First-principles data

| formula | system | functional | result |
|---|---|---|---|
| Zn/O co-substituted zinc-blende AlN with cation-site Zn and anion-site O fractions of 4.17% and 4.17% respectively | stress-free, one quasi-random Al46Zn2N46O2 cell | r2SCAN+rVV10 | mean q_B(Al) 2.50 e; mean q_B(Zn) 1.08 e; mean q_B(N) -2.47 e; mean q_B(O) -1.72 e |
| polar orthorhombic (Pca21) Hf0.5Zr0.5O2 with Al on 6.25% of the cation sites and H on 3.12% of the anion sites | stress-free, one quasi-random Hf15Zr15Al2O62H2 cell | r2SCAN+rVV10 | mean q_B(Al) 2.59 e; mean q_B(Hf) 2.72 e; mean q_B(Zr) 2.68 e; mean q_B(O) -1.37 e; mean q_B(H) -0.62 e |
| layered hexagonal AlN co-doped with 12.5 cat% Sr and 12.5 cat% Ti, held flat | stress-free, one quasi-random Al36Sr6Ti6N48 cell | r2SCAN+rVV10 | mean q_B(Al) 2.50 e; mean q_B(Ti) 2.05 e; mean q_B(Sr) 1.40 e; mean q_B(N) -2.31 e |